Calculations on a (10-10)-oriented surface of aluminum nitride (d_slab = 5.4 Å) with TPSS yield an ionization energy of 5.67 eV. Experiment gives AlN (P63mc) an ionisation energy of 9.5 eV (air-exposed epitaxial film, unchanged after sputter and anneal, synchrotron ARUPS).
Calculations on a (110)-oriented surface of CsKSiF6 (space group F-43m) (d_slab = 12.1 Å) with DFT (PBEsol) yield an ionization energy of 7.85 eV.
Calculations on a (010)-oriented surface of Sn2Sb2Te5 (space group Cm) (d_slab = 12.4 Å) with r2SCAN meta-GGA yield an ionization energy of 4.50 eV.
Calculations on the (100) surface of SiSn (space group Imm2) (8.4 Å film, hydrogen-capped) with vdW-DF-cx yield an ionization energy of 4.63 eV.